DFT results

amorphous InGaZnO4 of low density (5.53 g/cm³), O atom (bonded to 1 In, 1 Ga and 2 Zn; 3.10 Å from the defect) at interstitial H (charge -1; as a hydroxyl; nearest metals Ga at 2.4 Å, Zn at 2.5 Å, In at 3.1 Å, Ga at 3.4 Å and Zn at 3.6 Å) / DFT (r2SCAN) (remark: not checked against measurements; a learned potential made the glass; metals trap two of the electrons, and in HSE06 such forms are almost never as stable as charge +1; includes a lasting rearrangement of the glass; without the cell's charged background, about 0.2 eV higher per unit of positive charge; with the core hole its sign may differ) / initial-state oxygen 1s core-electron binding energy minus its mean value in the film without defects 0.09 eV / O 1s binding energy shift in the initial-state approximation, relative to the same atom without the defect -0.41 eV
amorphous indium-zinc oxide (1:2 In:Zn), O atom (bonded to 2 In and 2 Zn; 3.37 Å from the defect) at an O vacancy (charge 0; the missing O was bonded to 2 In and 2 Zn; nearest metals In at 1.5 Å, Zn at 1.9 Å, In at 2.6 Å, Zn at 3.0 Å and Zn at 3.0 Å) / DFT (r2SCAN) (remark: not checked against measurements; a learned potential made the glass; with the core hole its sign may differ) / initial-state oxygen 1s core-electron binding energy minus its mean value in the film without defects 0.37 eV / O 1s binding energy shift in the initial-state approximation, relative to the same atom without the defect 0.24 eV
amorphous indium-zinc oxide (2:1 In:Zn), O atom (bonded to 2 In and 2 Zn; 2.79 Å from the defect) at an O vacancy holding two H (charge +2; as one H on metal and a hydroxyl; the missing O was bonded to 2 In and 2 Zn; nearest metals In at 2.0 Å, Zn at 2.1 Å, In at 2.7 Å, Zn at 3.3 Å and Zn at 3.4 Å) / DFT (r2SCAN) (remark: not checked against measurements; a learned potential made the glass; without the cell's charged background, about 0.2 eV higher per unit of positive charge; with the core hole its sign may differ) / initial-state oxygen 1s core-electron binding energy minus its mean value in the film without defects 0.00 eV / O 1s binding energy shift in the initial-state approximation, relative to the same atom without the defect -0.13 eV
amorphous indium-zinc oxide (1:3 In:Zn), O atom (bonded to 2 In and 2 Zn; 2.87 Å from the defect) at an O vacancy (charge 0; the missing O was bonded to 2 In and 2 Zn; nearest metals In at 1.4 Å, Zn at 2.1 Å, In at 2.7 Å, Zn at 3.2 Å and Zn at 3.3 Å) / DFT (r2SCAN) (remark: not checked against measurements; a learned potential made the glass; includes a lasting rearrangement of the glass; with the core hole its sign may differ) / initial-state oxygen 1s core-electron binding energy minus its mean value in the film without defects 0.29 eV / O 1s binding energy shift in the initial-state approximation, relative to the same atom without the defect 0.26 eV
amorphous In-Ga-Zn oxide (In:Ga:Zn = 2:1:1), O atom (bonded to 1 In, 1 Ga and 1 Zn; 3.53 Å from the defect) at an O vacancy holding one H (charge -1; as H on metal; the missing O was bonded to 1 In, 1 Ga and 1 Zn; nearest metals In at 2.2 Å, In at 2.6 Å, Ga at 3.3 Å, Zn at 3.6 Å and Ga at 3.8 Å) / DFT (r2SCAN) (remark: not checked against measurements; a learned potential made the glass; it may ionize in a larger cell; metals trap two of the electrons, and in HSE06 such forms are almost never as stable as charge +1; includes a lasting rearrangement of the glass; without the cell's charged background, about 0.2 eV higher per unit of positive charge; with the core hole its sign may differ) / initial-state oxygen 1s core-electron binding energy minus its mean value in the film without defects -0.32 eV / O 1s binding energy shift in the initial-state approximation, relative to the same atom without the defect -0.04 eV
a-InGaZnO (In:Ga:Zn = 1:1:2), O atom (bonded to 1 In, 1 Ga and 1 Zn; 3.56 Å from the defect) at interstitial H (charge -1; as a hydroxyl; nearest metals In at 2.5 Å, In at 2.6 Å, Zn at 2.6 Å, Zn at 2.8 Å and In at 2.9 Å) / DFT (r2SCAN) (remark: not checked against measurements; a learned potential made the glass; metals trap two of the electrons, and in HSE06 such forms are almost never as stable as charge +1; without the cell's charged background, about 0.2 eV higher per unit of positive charge; with the core hole its sign may differ) / initial-state oxygen 1s core-electron binding energy minus its mean value in the film without defects -0.26 eV / O 1s binding energy shift in the initial-state approximation, relative to the same atom without the defect -0.05 eV
a-InGaZnO (In:Ga:Zn = 1:2:1), O atom (bonded to 1 In, 1 Ga and 2 Zn; 3.37 Å from the defect) at an O vacancy (charge 0; the missing O was bonded to 2 Ga and 1 Zn; nearest metals Ga at 1.5 Å, Ga at 1.6 Å, Zn at 2.1 Å, Zn at 3.4 Å and Ga at 3.5 Å) / DFT (r2SCAN) (remark: not checked against measurements; a learned potential made the glass; with the core hole its sign may differ) / initial-state oxygen 1s core-electron binding energy minus its mean value in the film without defects 0.17 eV / O 1s binding energy shift in the initial-state approximation, relative to the same atom without the defect 0.07 eV
amorphous In-Ga-Zn oxide (In:Ga:Zn = 5:1:3), O atom (bonded to 3 In and 1 Ga; 3.25 Å from the defect) at interstitial H (charge -1; as a hydroxyl; nearest metals Ga at 2.4 Å, Ga at 2.5 Å, In at 2.6 Å, Zn at 3.0 Å and In at 3.1 Å) / DFT (r2SCAN) (remark: not checked against measurements; a learned potential made the glass; it may ionize in a larger cell; metals trap two of the electrons, and in HSE06 such forms are almost never as stable as charge +1; includes a lasting rearrangement of the glass; without the cell's charged background, about 0.2 eV higher per unit of positive charge; with the core hole its sign may differ) / initial-state oxygen 1s core-electron binding energy minus its mean value in the film without defects -0.13 eV / O 1s binding energy shift in the initial-state approximation, relative to the same atom without the defect 0.18 eV